Computed values

With harmonic transition-state theory on rev-vdW-DF2, we obtain for SiH₂F(a) → SiHF(a) + H(a) on the Si-terminated (111) face of TiSi₂, Strukturbericht C54 (remark: this method missed its lab check on barriers) a log10 of the forward rate constant in s⁻¹ at 200 °C of 11.4, a log10 of the forward rate constant in s⁻¹ at 300 °C of 11.7, a log10 of the forward rate constant in s⁻¹ at 400 °C of 11.9 and a log₁₀(k_−1/s⁻¹), reverse step, per site with θ = 1 for each reacting adsorbate, T = 300 °C of 8.6.

With harmonic transition-state theory on RPBE//rev-vdW-DF2, we obtain for the reaction Mo(NH)F5* → Mo(NH)F4* + F* on Mo/N-terminated β-Mo2N(001) a log10 of the forward rate constant in s⁻¹ at 200 °C of 4.0, a log10 of the forward rate constant in s⁻¹ at 300 °C of 5.4, a log10 of the forward rate constant in s⁻¹ at 400 °C of 6.3 and a log₁₀(k_−1/s⁻¹), reverse step, per site with θ = 1 for each reacting adsorbate, T = 300 °C of -12.2.

Calculations on the elementary step AlH₃Br* + * → AlH₃* + Br* on W(110) with harmonic transition-state theory on r2SCAN+rVV10//rev-vdW-DF2 (remark: the same calculation in rev-vdW-DF2 missed its lab check on barriers) yield a log10 of the forward rate constant in s⁻¹ at 200 °C of 6.1, a log10 of the forward rate constant in s⁻¹ at 300 °C of 7.1, a log10 of the forward rate constant in s⁻¹ at 400 °C of 7.8 and a log₁₀(k_−1/s⁻¹), reverse step, per site with θ = 1 for each reacting adsorbate, T = 300 °C of 4.5.

Calculations on scission of surface-bound CHC(C)NCHC into surface-bound CCHNCC and CH on Ni(111) with harmonic transition-state theory on rev-vdW-DF2 (remark: this method missed its lab check on barriers) yield a log10 of the forward rate constant in s⁻¹ at 200 °C of 6.4, a log10 of the forward rate constant in s⁻¹ at 300 °C of 7.6, a log10 of the forward rate constant in s⁻¹ at 400 °C of 8.5 and a log₁₀(k_−1/s⁻¹), reverse step, per site with θ = 1 for each reacting adsorbate, T = 300 °C of 5.1.